Formula, Space group, Method, Result
Co7 Ga2 Y3, R-3m, DFT (r2SCAN), Y 4d electron count per atom (filled states) 2.3; DOS-weighted average of E − EF over occupied Y 4d states -2.35 eV; Co 3d electron count per atom (filled states) 7.8; DOS-weighted average of E − EF over occupied Co 3d states -2.24 eV; Ga 4s electron count per atom (filled states) 1.2; DOS-weighted average of E − EF over occupied Ga 4s states -7.09 eV
Ba3ScTe2O9, P-3m1, DFT (r2SCAN), Te 5p electron count per atom (filled states) 1.6; DOS-weighted average of E − EF over occupied Te 5p states -7.14 eV; O 2p electron count per atom (filled states) 5.0; DOS-weighted average of E − EF over occupied O 2p states -4.40 eV
B4 Ir3 La2 Rh2, Fmmm, DFT (r2SCAN), La 5d electron count per atom (filled states) 2.0; DOS-weighted average of E − EF over occupied La 5d states -3.56 eV; La 4f electron count per atom (filled states) 0.2; DOS-weighted average of E − EF over occupied La 4f states -2.60 eV; Rh 4d electron count per atom (filled states) 8.1; DOS-weighted average of E − EF over occupied Rh 4d states -4.12 eV
I6 In1 Na1 Sr2, R3, r²SCAN+rVV10, In 5s electron count per atom (filled states) 2.0; In 5s-band center vs. VBM (occupied states) -2.50 eV; In 5p electron count per atom (filled states) 1.0; I 5p electron count per atom (filled states) 5.6; I 5p-band center vs. VBM (occupied states) -1.93 eV
Sr2PtGa7, P-4m2, DFT (r2SCAN), Pt 5d electron count per atom (filled states) 9.1; DOS-weighted average of E − EF over occupied Pt 5d states -3.19 eV; Ga 4s electron count per atom (filled states) 1.1; DOS-weighted average of E − EF over occupied Ga 4s states -6.64 eV; Ga 4p electron count per atom (filled states) 2.3; DOS-weighted average of E − EF over occupied Ga 4p states -3.32 eV
HfNiB4, Pbam, DFT (r2SCAN), Hf 5d electron count per atom (filled states) 2.9; DOS-weighted average of E − EF over occupied Hf 5d states -4.59 eV; Ni 3d electron count per atom (filled states) 8.7; DOS-weighted average of E − EF over occupied Ni 3d states -3.08 eV; B 2p electron count per atom (filled states) 2.6; DOS-weighted average of E − EF over occupied B 2p states -5.63 eV
Ti3Mn3Ge2Si, P-62m, DFT (r2SCAN), Ge 4p electron count per atom (filled states) 3.4; DOS-weighted average of E − EF over occupied Ge 4p states -3.31 eV; Si 3p electron count per atom (filled states) 3.4; DOS-weighted average of E − EF over occupied Si 3p states -3.77 eV
VMnGa5, Cmmm, DFT (r2SCAN), Ga 4p electron count per atom (filled states) 2.2; DOS-weighted average of E − EF over occupied Ga 4p states -4.08 eV
PtZnGa, P42/mmc, DFT (r2SCAN), Pt 5d electron count per atom (filled states) 9.2; DOS-weighted average of E − EF over occupied Pt 5d states -3.71 eV; Zn 3d electron count per atom (filled states) 10; DOS-weighted average of E − EF over occupied Zn 3d states -7.31 eV; Ga 4s electron count per atom (filled states) 1.3; DOS-weighted average of E − EF over occupied Ga 4s states -6.65 eV
Ge1 Ir1, Pnma, DFT (r2SCAN), Ir 5d electron count per atom (filled states) 8.1; DOS-weighted average of E − EF over occupied Ir 5d states -2.95 eV; Ge 4s electron count per atom (filled states) 1.4; DOS-weighted average of E − EF over occupied Ge 4s states -9.38 eV; Ge 4p electron count per atom (filled states) 2.7; DOS-weighted average of E − EF over occupied Ge 4p states -4.26 eV
As2 S1 Se2, R3m, r²SCAN+rVV10, As 4s electron count per atom (filled states) 1.9; As 4s-band center vs. VBM (occupied states) -10.35 eV; As 4p electron count per atom (filled states) 2.7; Se 4p electron count per atom (filled states) 4.3; Se 4p-band center vs. VBM (occupied states) -3.01 eV; S 3p electron count per atom (filled states) 4.4
S4 Sb2 Yb1, Pnma, DFT (r2SCAN), S 3p electron count per atom (filled states) 4.6; DOS-weighted average of E − EF over occupied S 3p states -3.06 eV